DFT results

| Crystal | Space group | Theory | Result |
|---|---|---|---|
| PdS2 | P21/c | r2SCAN+rVV10 | mean Bader basin volume (Pd) 17.9 Å³; mean Bader basin volume (S) 19.7 Å³ |
| KBaMnO4 | Pnma | r2SCAN+U | hole mass (along b) 3.0 m_e; hole mass (along a) 4.9 m_e; hole mass (along c) 5.2 m_e |
| BiPtTe | P3m1 | r2SCAN+rVV10 | electrons per atom (filled shells, Te 5s) 1.9; band centre from the Fermi level (filled shells, Te 5s) -11.68 eV; electrons per atom (filled shells, Te 5p) 4.2; band centre from the Fermi level (filled shells, Te 5p) -3.46 eV |
| NdAu2Ge2 | I4/mmm | r²SCAN | resistivity times mean free path along worst axis 18.5 ×10⁻¹⁶ Ω m² |